formula, symmetry, system, functional, remark, result
orthorhombic Ag3Co, Pmm2, -3% uniaxial strain along [100], PW91, -, average DOS within approximately ±0.2 eV of the Fermi level 0.905 states/eV per atom; near-EF spin polarization -68.02 %; largest on-site spin moment 1.785 Bohr magnetons
orthorhombic NbTiO4, Cmmm, +4.5% shear strain between [001] and [010], PBEsol, -, average DOS within approximately ±0.2 eV of the Fermi level 0.569 states/eV per atom; energy relative to the unstrained structure 6.867 meV per atom; shearing stress 4.440 GPa
Li3Al5, P2/m, -, optB88-vdW, doubtful, average DOS within approximately ±0.2 eV of the Fermi level 0.376 states/eV per atom
tetragonal RuHfSr2O6, P4/mmm, +1.5% biaxial strain in the (110) plane, PBE, -, "average DOS within approximately ±0.2 eV of the Fermi level 0.232 states/eV per atom; near-EF spin polarization -78.72 %; largest on-site spin moment 1.399 Bohr magnetons; energy relative to the unstrained structure 6.655 meV per atom; average in-plane normal stress (+ tensile, − compressive) 5.300 GPa"
hexagonal TlMn2P3, P-6m2, at 9 GPa, PBEsol, -, average DOS within approximately ±0.2 eV of the Fermi level 0.689 states/eV per atom; near-EF spin polarization 47.09 %; largest on-site spin moment 0.949 Bohr magnetons
TaTiC2, R-3m, -, PBEsol, -, average DOS within approximately ±0.2 eV of the Fermi level 0.302 states/eV per atom; mean magnitude of the group velocity on the Fermi surface 6.627 10⁵ m/s
monoclinic Pt2SSeTe2, Pm, +1% biaxial strain in the (001) plane, rev-vdW-DF2, -, "average DOS within approximately ±0.2 eV of the Fermi level 0.323 states/eV per atom; energy relative to the unstrained structure 1.230 meV per atom; average in-plane normal stress (+ tensile, − compressive) 1.073 GPa"
Ti2TaMoRu4, P4/mmm, -, r2SCAN, -, average DOS within approximately ±0.2 eV of the Fermi level 1.040 states/eV per atom